Simulation summary

According to DFT (PBEsol), AlCo3 (Pm-3m) has a near-Fermi-level density of states (DOS, window half-width ≈ 0.4 eV) of 1.401 states/eV per atom, a spin polarisation in the vicinity of the Fermi level of -74.41 % and a highest spin moment of any atom of 1.347 μB. According to r2SCAN meta-GGA, a Ga atom occupying a Zn lattice site (Ga_Zn) in zinc silicon arsenide (ZnSiAs2) (R3m) (7.69% Ga-doped) has a near-Fermi-level density of states (DOS, window half-width ≈ 0.4 eV) of 0.124 states/eV per atom. According to r2SCAN meta-GGA, MnP-type ruthenium arsenide has an atomic volume of 15.2 Å³/atom. At the r2SCAN+D4 level, a sheet of InSbSe3 (R3m) (1 layer) (remark: doubtful: it includes the strain energy of another functional's geometry) shows a heat of formation of -0.44 eV/atom. At the DFT (PBE) level, ordered Si0.5Ge0.375Sn0.125 (Pm) shows a cell parameter a of 6.639 Å, a lattice constant b of 4.027 Å, a cell length c of 7.004 Å and a cell angle beta (conventional cell) of 90.03 degrees. According to r2SCAN meta-GGA, the (100) surface of alpha-KHF2 (I4/mcm) (10.9 Å film) has a surface formation energy of 0.29 J/m^2. According to PET-OMat-S (machine-learned potential), ordered In0.75Ga0.25N (P-43m) has a maximum phonon frequency at Γ (simulation cell) of 569.4 cm-1 and an E_mix (ref. InN and GaN, both F-43m) of 29.68 meV per atom. According to DFT-LDA, an I atom occupying a S lattice site (I_S) (site 2 of 2) in ordered MoS0.5Se1.5 (P3m1) (site fraction 1/6) (remark: doubtful: it includes the strain energy of another functional's geometry) has a substitution energy E_sub of 1.60 eV. According to DFT (PBEsol), a (010) film of FeSb2 (about 13 Å thick, with Sn for the outermost Sb) (remark: doubtful) has an average distance from each atom to its closest neighbor of 2.509 Å, a thickness t measured between outermost atomic centres of 11.18 Å and a nearest-neighbor distance between a substituted site and the rest of the film of 2.503 Å. At the PET-OMAD-S+D3(BJ) (machine-learned potential) level, ordered InP0.8Sb0.2 (R3m) shows a heat of formation of -0.09 eV/atom. At the PBE+D3(BJ) level, a P atom occupying a Te lattice site (P_Te) in chromium silicon telluride (CrSiTe3) (R-3) (site fraction 1/18) shows a substitution energy E_sub of 0.69 eV. At the DFT (PBEsol) level, LaYSc2O6 (Pmn21) shows a calculated bandgap of 4.17 eV. According to r2SCAN meta-GGA, I substituting for Te in Sn4S5Te2Se (Cm) (25% I) has a near-Fermi-level density of states (DOS, window half-width ≈ 0.4 eV) of 0.151 states/eV per atom. According to r2SCAN meta-GGA, a P atom occupying an O lattice site (P_O) (site 3 of 4) in zinc metasilicate (ZnSiO3) (Imm2) (site fraction 1/30) has a cell parameter a of 2.737 Å, a lattice constant b of 11.16 Å, a cell length c of 5.919 Å, an average nearest-neighbor distance at the 4-coordinate dopant site of 2.214 Å and a ΔV_atom/V_atom of 3.814 %. At the revPBE+SOC level, the (100) surface of TiNb (Cmmm) (4.9 Å film) shows a near-Fermi-level density of states (DOS, window half-width ≈ 0.2 eV) of 1.533 states/eV per atom. According to r2SCAN meta-GGA, rutile MnF2 (P42/mnm) (remark: not the ground state) has a magnetization M of 1.67 μB per atom.